r2SCAN run on Sr₂₁B₆N₂₀ [Pm] finished: E_form = -1.02 eV atom⁻¹
r²SCAN+U+rVV10 run on V2O5 [P42/m] finished: B0 = 83 GPa; vs observed: V2O5 (Pmmn): bulk modulus 50 GPa
r2SCAN run on K₂Si₂O₅ [Pccn] finished: E_form = -2.70 eV atom⁻¹; vs observed: K2Si2O5 (γ): formation enthalpy -593.5 kcal/mol (298 K)
r2SCAN run on LuPtB₃(131) surface [Cmcm] (remark: on (131), O next to Lu, H to B and Lu) finished: r2SCAN E_act for H₂O_ads dissociation = 0.17 eV, TS energy for H₂O bond scission calculated with the r2SCAN meta-GGA = -0.84 eV, adsorption energy ΔE_ads of H₂O dissociated into neighboring fragments, calculated with r2SCAN = -2.20 eV